First-principles data

hybrid DFT (HSE06) run on hafnia [Pca21], complex of a F atom occupying an O lattice site and a Sr atom occupying a Hf lattice site (remark: the host may rearrange around F_O–Sr_Hf(+1)) finished: binding energy (positive if they attract) (F_O(+1) + Sr_Hf(0) → F_O–Sr_Hf(+1)) = 0.55 eV